DFT results

the gas-phase dissociation IrFCl3 → IrFCl2 + Cl by CCSD(T)//ωB97X-D3(BJ) (remark: not checked against measurements) => bond dissociation energy at 0 K 2.34 eV
gas-phase dissociation SnCl2(NMe2)2 → SnCl2(NMe2) + NMe2 by r²SCAN-D4//ωB97X-D3(BJ) (remark: not checked against measurements) => bond dissociation energy at 0 K 1.72 eV
H atom loss from gaseous MoH2Cl2 to form MoHCl2 by r²SCAN-D4//ωB97X-D3(BJ) (remark: not checked against measurements) => bond dissociation energy at 0 K 2.56 eV
Cl atom loss from gaseous NiCl(OH) to form Ni(OH) by r²SCAN-D4//ωB97X-D3(BJ) (remark: not checked against measurements) => bond dissociation energy at 0 K 4.47 eV
S atom loss from gaseous RuS3 to form RuS2 by ωB97M-V//ωB97X-D3(BJ) (remark: not checked against measurements; unsure, as CCSD(T) disagrees; a ground state's spin is unsure) => bond dissociation energy at 0 K 3.66 eV
F atom loss from gaseous WF3(NH2) to form WF2(NH2) by B2GP-PLYP-D3(BJ)//ωB97X-D3(BJ) (remark: not checked against measurements; a ground state's spin is unsure) => bond dissociation energy at 0 K 5.21 eV
Mo(CO)2(PF3) → Mo(CO)2 + PF3 (gas phase) by r²SCAN-D4//ωB97X-D3(BJ) (remark: not checked against measurements; a ground state's spin is unsure) => bond dissociation energy at 0 K 2.53 eV
Cl atom loss from gaseous BCl2(OSiH3) to form BCl(OSiH3) by B2GP-PLYP-D3(BJ)//ωB97X-D3(BJ) (remark: not checked against measurements) => bond dissociation energy at 0 K 5.05 eV
the gas-phase dissociation MnBr(CO)2 → Mn(CO)2 + Br by B2GP-PLYP-D3(BJ)//ωB97X-D3(BJ) (remark: not checked against measurements; spin-contaminated) => bond dissociation energy at 0 K 3.33 eV
Cd–Cl bond in gas-phase CdCl by CCSD(T)//ωB97X-D3(BJ) (remark: not checked against measurements) => bond dissociation energy at 0 K 1.80 eV
reaction W(OH)(g) → W(g) + OH(g) by r²SCAN-D4//ωB97X-D3(BJ) (remark: not checked against measurements; includes a large, rough spin-orbit shift; a ground state's spin is unsure) => bond dissociation energy at 0 K 4.02 eV
the gas-phase dissociation WF4Cl → WF3Cl + F by PBE0-D3(BJ)//ωB97X-D3(BJ) (remark: not checked against measurements; a ground state's spin is unsure) => bond dissociation energy at 0 K 4.88 eV
gas-phase dissociation Nb(NMe2)3 → Nb(NMe2)2 + NMe2 by ωB97M-V//ωB97X-D3(BJ) (remark: not checked against measurements) => bond dissociation energy at 0 K 3.38 eV
O atom loss from gaseous ScO(OH) to form Sc(OH) by B2GP-PLYP-D3(BJ)//ωB97X-D3(BJ) (remark: not checked against measurements) => bond dissociation energy at 0 K 6.71 eV
the gas-phase dissociation Co(CO)(NO) → Co(NO) + CO by B2GP-PLYP-D3(BJ)//ωB97X-D3(BJ) (remark: not checked against measurements; a ground state's spin is unsure; lacks the spin-orbit correction) => bond dissociation energy at 0 K 2.44 eV
Cl atom loss from gaseous HfCl3Br to form HfCl2Br by B2GP-PLYP-D3(BJ)//ωB97X-D3(BJ) (remark: not checked against measurements) => bond dissociation energy at 0 K 5.26 eV
the gas-phase dissociation TiCl3(NH2) → TiCl2(NH2) + Cl by r²SCAN-D4//ωB97X-D3(BJ) (remark: not checked against measurements) => bond dissociation energy at 0 K 4.27 eV
Pt(CO)2 → Pt(CO) + CO (gas phase) by r²SCAN-D4//ωB97X-D3(BJ) (remark: not checked against measurements) => bond dissociation energy at 0 K 2.29 eV
Ta(OH)4 → Ta(OH)3 + OH (gas phase) by ωB97M-V//ωB97X-D3(BJ) (remark: not checked against measurements) => bond dissociation energy at 0 K 4.37 eV
the gas-phase dissociation ReO3Me → ReO2Me + O by B2GP-PLYP-D3(BJ)//ωB97X-D3(BJ) (remark: not checked against measurements) => bond dissociation energy at 0 K 6.75 eV
Cl atom loss from gaseous ZrCl3(OSiH3) to form ZrCl2(OSiH3) by ωB97M-V//ωB97X-D3(BJ) (remark: not checked against measurements) => bond dissociation energy at 0 K 4.96 eV
H atom loss from gaseous CH2FCl to form CHFCl by CCSD(T)//ωB97X-D3(BJ) (remark: not checked against measurements) => bond dissociation energy at 0 K 4.20 eV
MoO2(NH2) → MoO2 + NH2 (gas phase) by CCSD(T)//ωB97X-D3(BJ) (remark: not checked against measurements; some of this molecule's thresholds have a large triples correction) => bond dissociation energy at 0 K 4.26 eV
Cl atom loss from gaseous TaOCl2 to form TaOCl by ωB97M-V//ωB97X-D3(BJ) (remark: not checked against measurements; a ground state's spin is unsure; spin-contaminated; lacks the spin-orbit correction) => bond dissociation energy at 0 K 5.34 eV